Simulation summary

Within PBEsol, PrNiB2 (space group Amm2) (on the lattice of PrNiC2) is found to have an average distance from each atom to its closest neighbor of 1.930 angstrom and a mean radius of the first coordination shell around the boron site of 1.584 angstrom.

Nb2W (space group I4/mmm) was studied in HSE06, where its heat of formation equals 0.0 eV atom⁻¹.

Within r²SCAN, KRhO2 (space group P-3m1) is found to have a lowest optical-branch frequency at the BZ center (negative for an imaginary mode) of 103.2 1/cm.

Within r²SCAN+D3(BJ), HfSnS<sub>4</sub> (space group C2/m, monoclinic) (remark: without LO-TO splitting) is found to have a highest optical phonon frequency at Γ of 337 1/cm.

Ag2Ga2SeSTe2 (space group C2, no. 5) (-0.5% biaxial strain in the (001) plane) was studied in PBEsol, where its lowest optical-branch frequency at the BZ center (negative for an imaginary mode) equals 25.58 1/cm.

LiNi2P2 (space group I4/mmm) (+1.5% biaxial strain in the (001) plane) was studied in r²SCAN+rVV10, where its calculated VBM–CBM gap equals 0.0 eV.

Within r²SCAN-L, CaZnAl2 (space group R-3m) is found to have an average volume per atom of 22 Å^3/atom.

Ni<sub>2</sub>PbO<sub>4</sub> (space group Fd-3m, cubic) was studied in r²SCAN+rVV10, where its average volume per atom equals 12 Å^3/atom.